crystal, space group, method, remark, Pugh's ratio B/G, P-wave velocity V_P [km s⁻¹], shear-wave speed c_s [km s⁻¹], mean acoustic wave velocity [km s⁻¹], Debye temperature [K], glass limit of κ_lat [W/m-K]
SrPtAl4, Cmcm, r²SCAN, "metallic, and in good metals electrons carry most of the heat", 1.41, 5.18, 3.13, 3.46, 380, 0.87
CH₃KN₂O, "Pbca, no. 61", r2SCAN+rVV10, -, 2.14, 4.58, 2.46, 2.75, 374, 1.1
SrGeWO₆, "P312, no. 149", r²SCAN, -, 2.29, 5.37, 2.82, 3.16, 396, 1.1
NbPd₆Cu, "P4/mmm, no. 123", r²SCAN, "metallic, and in good metals electrons carry most of the heat", 2.84, 5.04, 2.47, 2.77, 336, 0.92
Sr₂Ca(BO₃)₂, "C2/m, no. 12", r²SCAN, -, 2.23, 6.29, 3.33, 3.72, 477, 1.3
Rh₇Si, "Fm-3m, no. 225", r²SCAN, "metallic, and in good metals electrons carry most of the heat", 1.92, 6.35, 3.52, 3.92, 491, 1.3
TbRhZn, "Pnma, no. 62", r²SCAN, "metallic, and in good metals electrons carry most of the heat", 3.37, 3.98, 1.84, 2.07, 232, 0.61
MoNiRh₂, "Pmmn, no. 59", r²SCAN, "metallic, and in good metals electrons carry most of the heat", 2.55, 6.13, 3.11, 3.49, 439, 1.2
RbZnP₃O₉, "R32, no. 155", r²SCAN, -, 1.56, 5.68, 3.34, 3.70, 438, 1.1
YIn, "Cmcm, no. 63", r²SCAN, "metallic, and in good metals electrons carry most of the heat", 1.82, 4.22, 2.37, 2.64, 258, 0.54
rocksalt BaSe, "Fm-3m, no. 225", r2SCAN+rVV10, -, 1.73, 3.81, 2.18, 2.42, 218, 0.42
AgScSe₂, "P2₁2₁2₁, no. 19", r²SCAN, -, 2.59, 4.11, 2.07, 2.32, 246, 0.58
Ca₂Pd₃Ga₄Al, "P-4m2, no. 115", r²SCAN, "metallic, and in good metals electrons carry most of the heat", 3.47, 4.42, 2.02, 2.27, 254, 0.66
Ca₆AgAl, "I4/mmm, no. 139", r²SCAN, "metallic, and in good metals electrons carry most of the heat", 1.64, 4.39, 2.54, 2.82, 259, 0.50
Ta₂Rh₄Zn₃, "C2/m, no. 12", r²SCAN, "metallic, and in good metals electrons carry most of the heat", 3.20, 4.89, 2.30, 2.58, 316, 0.89
AgMo₃O₄(PO₄)₃, "P-1, no. 2", r2SCAN+U, -, 2.11, 4.83, 2.60, 2.91, 366, 1.0